P-type conduction in rhombohedral InScF6 [R-3, #148] was studied in HSE06 + SOC (remark: The holes are so heavy that they may hop rather than move in bands, which the calculation assumes), where its maximum S²σ/τ at 300 K equals 17 ×10¹⁰ W/(m K² s), its maximum S²σ/τ at 600 K equals 16 ×10¹⁰ W/(m K² s) and its maximum S²σ/τ at 900 K equals 15 ×10¹⁰ W/(m K² s). Holes in AgHgPS4 [Pc] was studied in HSE06 + SOC, where its maximum S²σ/τ at 300 K equals 6.0 ×10¹⁰ W/(m K² s), its maximum S²σ/τ at 600 K equals 13 ×10¹⁰ W/(m K² s) and its maximum S²σ/τ at 900 K equals 17 ×10¹⁰ W/(m K² s). Conduction-band electrons in triclinic SnAu2BaSe3S [P1, #1] was studied in HSE06 + SOC, where its maximum S²σ/τ at 300 K equals 9.2 ×10¹⁰ W/(m K² s), its maximum S²σ/τ at 600 K equals 20 ×10¹⁰ W/(m K² s) and its maximum S²σ/τ at 900 K equals 26 ×10¹⁰ W/(m K² s). Within HSE06 + SOC, electrons in Ca2TiO4 [Fddd] is found to have a maximum S²σ/τ at 300 K of 3.2 ×10¹⁰ W/(m K² s), a maximum S²σ/τ at 600 K of 8.7 ×10¹⁰ W/(m K² s) and a maximum S²σ/τ at 900 K of 15 ×10¹⁰ W/(m K² s).